LC-ωPBE-D3(BJ)/SMD//B3LYP-D4 predicts that aqueous-phase hydrolysis of the B–N linkage in the cluster B(NH2)(OH)-NHB(NH2)2 modelling boron nitride (microsolvated by 3 additional waters, in pure water, associative channel) (remark: this method missed its lab check) has a Gibbs energy of the reactant complex relative to the separated reactants (25 °C) of 18.5 kJ/mol, a Gibbs energy of the first intermediate relative to the separated reactants (adduct, 25 °C) of 75.2 kJ/mol, a Gibbs energy of the second transition state relative to the separated reactants (3 H transfers, 25 °C) of 77.9 kJ/mol, a Gibbs energy of the second intermediate relative to the separated reactants (adduct, 25 °C) of 3.9 kJ/mol, a Gibbs energy of the third intermediate relative to the separated reactants (adduct, 25 °C) of 23.8 kJ/mol and a Gibbs energy of the fourth transition state relative to the separated reactants (H transfer, 25 °C) of 24.4 kJ/mol.
PBE0-D3(BJ) on r²SCAN+rVV10 geometries gives one He atom in vitreous MgAl2O4 (guest in the most stable position of one cell, its centre 2.4 Å from the nearest atom of the empty glass, nearest guest–host pair He–O at 2.46 Å) (remark: not checked against measurements; a learned potential made the glass) a solution energy (from the free gas, negative if bound) of 0.27 eV.
r²SCAN-D4/SMD//B3LYP-D4 gives the aqueous cleavage of the Si-Ge bond of SiH2(GeH3)-GeH3 (a cluster model of SiGe) by HF2⁻ (6 further explicit waters, etchant at 1 mol/L, associative path) (remark: this method missed its lab check; the change with temperature is unreliable; rough, as its top isn't a saddle; ωB97M-V's barriers for Ge and SiGe are far above those from measured etch rates) a log10 of the Eyring rate per bond in s⁻¹ (80 °C, 1 mol/L of etchant) of -1.7.
PBEsol on HSE06 geometries predicts that Hf on Al's site next to Y on Al's site in wurtzite AlN (P63mc) (charge -1, spin 1, about Cs symmetry, nucleus: Al with 4 N at 1.80 to 1.92 Å, 3.27 Å from the atom with the most spin, mean of 2 alike) (remark: the isotropic part lacks core polarization) has an isotropic ²⁷Al hyperfine coupling a of 18.7 MHz and an axial ²⁷Al hyperfine coupling b (A∥ = a + 2b) of 0.79 MHz.
r2SCAN gives Sc on Ti's site next to Sc on Ti's site in tetragonal SrTiO3 (I4/mcm) (charge 0) a Bader charge of Sr (one atom 4.9 Å from the defect's centre) of 1.61 e and a Bader charge of O (one atom 5.1 Å from the defect's centre) of -0.76 e.
rev-vdW-DF2 gives splitting of chemisorbed CH3NCH2 into adsorbed CH2NCH2 and a hydrogen adatom on Al-terminated Ni2Al3(10-11) (remark: this method missed its lab check) an activation barrier from the adsorbed reactant of 0.77 eV and an energy of the transition state relative to the gas-phase reactant of -1.76 eV.
optB88-vdW//rev-vdW-DF2 predicts that the reaction Hf(N(CH3)2)3(NH)* + H* → Hf(N(CH3)2)2(NH)* + HN(CH3)2* on Hf/N-terminated HfN(100) (remark: this method puts whole depositions too far uphill) has a reaction energy (each species adsorbed separately) of 1.07 eV.
optB86b-vdW on r²SCAN geometries predicts that iridium on the aluminum site in hexagonal Ti2AlC (P63/mmc) (remark: not checked against measurements) has a solution energy (against bulk Ir and bulk Al) of 0.52 eV.
PBEsol predicts that a 2-atom Fe cluster on monolayer WS2 (lowest form found, unreacted with the surface) (remark: the same calculation in r2SCAN+rVV10 missed its lab check; rests on an intact structure that is metastable against reacting with the surface) has a binding energy per atom against isolated adatoms (positive if bound) of 0.33 eV, an energy to detach one atom as an isolated adatom of 0.65 eV, an energy per atom relative to the bulk metal of 2.76 eV and a binding energy per atom against free atoms (positive if bound) of 2.89 eV.
HSE06 gives a missing selenium atom in cubic zinc monoselenide (total spin moment of 0 μB in the +2 charge state and 1 μB in the +1 charge state) (remark: one charge is never the lowest (negative U); such energies were too low in their lab check) a vertical photoionization energy (electron release from charge +1) of 1.58 eV and a vertical emission energy if radiative (hole capture at charge +1) of 0.84 eV.
B2GP-PLYP-D3(BJ)//ωB97X-D3(BJ) gives the gas-phase dissociative electron attachment e⁻ + Zr(OMe)3(OSiMe3) → Zr(OMe)3⁻ + OSiMe3 (remark: not checked against measurements) a thermochemical threshold energy at 0 K of 5.52 eV.
rev-vdW-DF2 + harmonic transition-state theory gives inward diffusion of O at the Si/Ti-terminated TiSi(210) surface (axes b < c < a, 1.0 O atoms/nm², from its most stable site up to 2.15 Å deep to that 2.15 to 4.3 Å deep) (remark: not checked against measurements; a host atom moved far off its site) a log10 of the rate constant in s⁻¹ (200 °C) of -0.3, a log10 of the rate constant in s⁻¹ (300 °C) of 2.0 and a log10 of the rate constant in s⁻¹ (400 °C) of 3.6.
r²SCAN molecular dynamics gives one impact of a neutral 50 eV Ar atom on reconstructed F-terminated a-SiO2 surface (normal incidence, aimed at a point 0.1 Å from the middle of the widest gap between the top atoms, trajectory passing 1.84 Å from F 0.5 Å below the top and 1.56 Å from O 1.2 Å below the top, slab at 0 K, depth measured down from the host's highest atom, negative above it) (remark: the total energy wasn't well conserved; one trajectory, not a mean; a learned potential made the glass) a gain in potential energy (at 61.8 fs) of 25.63 eV, a gain in potential energy (at 180.7 fs) of 27.41 eV and a gain in potential energy (at 335.5 fs) of 20.06 eV.
r²SCAN ΔSCF on r²SCAN+rVV10 geometries predicts that a C atom (bonded to H, N and C; one of 2 alike) of intact adsorbed pyridine on fluorinated anatase TiO2(101) slab with F densities of 5.2 nm⁻² (terminal) and 5.2 nm⁻² (bridging) (adsorbed at a surface density of 0.86 × 10¹⁴ per cm²) (remark: its lab check passed, but had no case like this) has a core-level C 1s binding energy (from the vacuum level of the adsorbate-free surface, calibrated to one measured line) of 292.14 eV.
HSE06-D3(BJ)//r²SCAN+rVV10 predicts that the etch step PF3(g) → F (on 2 Ga) + PF2 (on 1 Ga and 1 O), with the surface's Ga-O parted (PF3 breaking its P-F bond) on bare β-Ga2O3(010) (1.37 nm² cell) (remark: not checked against measurements; the surface is metastable, as it has a lower form) has a reaction energy (from the separated reactants to the product) of -3.00 eV.
optB86b-vdW on r²SCAN geometries gives Co migration by the vacancy mechanism in Ni3Si (Pm-3m) (on Ni's site, paired with a vacancy of Ni) (remark: not checked against measurements; an upper bound; activation energies built on it missed their lab check) a migration barrier (in all three dimensions) of 1.13 eV and a top of the highest hop in which the guest moves (above the lowest guest-vacancy pair) of 1.13 eV.
rev-vdW-DF2 gives gaseous Re(C7H11)(CO)3 (C7H11 has SMILES C=C(C)[CH-]C(=C)C) (corresponding to a hypothetical crystal of space group P21/m with a primitive cell of 2 formula units, packed as in the Mn analogue) a dipole moment of 5.06 D, a lowest harmonic wavenumber of 49 cm-1 and a mean Re-C bond length of 2.175 Å.
HSE06 on r²SCAN geometries predicts that an O atom (bonded to 2 In and 1 Ga; to 2 In and 2 Ga without the defect; 3.09 Å from the defect) at interstitial H (charge -1; as a hydroxyl; nearest metals Ga at 2.3 Å, Ga at 2.3 Å, Ga at 2.7 Å, In at 2.8 Å and In at 2.9 Å) in amorphous In-Ga-Zn oxide (In:Ga:Zn = 2:3:1) (remark: such values missed their lab check; a learned potential made the glass; metals trap two of the electrons, and in HSE06 such forms are almost never as stable as charge +1) has a quadrupole coupling C_Q of ¹⁷O of 4.84 MHz.
r2SCAN gives an O atom (bonded to 3 In at 2.14 to 2.21 Å) in amorphous InGaZnO_x (In/Ga/Zn molar ratio 10/1/1) (sample 7, generated by quenching, no defect introduced) (remark: such values missed their lab check; a learned potential made the glass) a quadrupole coupling C_Q of ¹⁷O of 2.38 MHz and a field-gradient asymmetry η of 0.12.
r2SCAN gives an ordered alloy formed by replacing 1 out of every 16 Ge atoms with P in germanium (Ge) (Fd-3m) (neutral Ge15P supercell, space group R3m, uniaxial tension along [111], all other stress components relaxed) a distance between the Ge-P neighbours that the load stretches most (at 12.5% tensile strain) of 2.870 Å, a distance between the Ge-P neighbours that the load stretches most (at 15% tensile strain) of 3.009 Å, a distance between the Ge-P neighbours that the load stretches most (at 17.5% tensile strain) of 3.191 Å and a distance between the Ge-P neighbours that the load stretches most (at 20% tensile strain) of 3.432 Å.
r²SCAN+rVV10//rev-vdW-DF2 gives the reaction H2* → 2 H* on Ni/Si-terminated NiSi(010) (axes b < a < c) (remark: not checked against measurements) a reaction energy (each species adsorbed separately) of -1.01 eV.
PBEsol predicts that a 4-atom Mn cluster on a free monolayer of MoS2, with one top S in 16 missing (unreacted with the surface) (remark: the same calculation in r2SCAN+rVV10 missed its lab check; its magnetic state differs between methods; the flat form isn't level) has an energy of the heaped or upright form less the flat-lying form of -0.53 eV.
r2SCAN predicts that the 14 O atoms (those within 4 Å of the defect) at an O vacancy holding one H (charge -1; as H on metal; the missing O was bonded to 1 In and 3 Zn; nearest metals Zn at 1.9 Å, Zn at 2.0 Å, Zn at 2.1 Å, In at 2.6 Å and Zn at 3.1 Å) in amorphous indium zinc oxide with an atomic In:Zn ratio of 1:5 (remark: not checked against measurements; a learned potential made the glass; metals trap two of the electrons, and in HSE06 such forms are almost never as stable as charge +1; without the cell's charged background, about 0.2 eV higher per unit of positive charge) has a mean initial-state O 1s binding-energy shift (relative to the same atoms without the defect) of 0.06 eV.
rev-vdW-DF2 predicts that the reaction RuH(PF3)2* → Ru(PF3)2* + H* on Al/Ru-terminated RuAl(110) (remark: the saddle has no imaginary mode on a rigid slab) has a Ru-H distance in the transition state (breaking bond) of 1.84 Å, a net Bader charge on the adsorbate in the transition state of -1.01 e and a zero-point correction to the forward barrier of -0.05 eV.